r2SCAN+rVV10 predicts that the etch step (*O)2SiF2 + HBr(g) → (*O)SiBrF2 + *OH (HBr breaking the Si-O back bond; once the site has reacted with 1 HF) on α-cristobalite SiO2(101) with 4.9 single silanols per nm² (1.63 nm² cell) has a Si-Br distance at the transition state (a bond that the reaction forms) of 2.69 Å, a O-H distance at the transition state (a bond that the reaction forms) of 1.10 Å, a bromine–hydrogen separation in the transition state for the bond that breaks of 1.81 Å and a silicon–oxygen separation in the transition state for the bond that breaks of 1.76 Å.